Simulation summary

trigonal TaCrAlC in P-3m1, no. 164 (at 10 GPa) was studied in GGA-PBEsol, where its cell volume per atom equals 12.0 Å3/atom.